Crystal & Space group & Functional & Energy of formation [eV per atom] \\
\hline
Br2CoFLi & Amm2 & r2SCAN+U & -1.4 \\
BiMnRhSe4 & C2/m & r2SCAN+rVV10 & -0.6 \\
InN3Sc2 & P6_3/mcm & r²SCAN & -1.2 \\
FeAlGe2 & P-3m1 & r²SCAN & -0.1 \\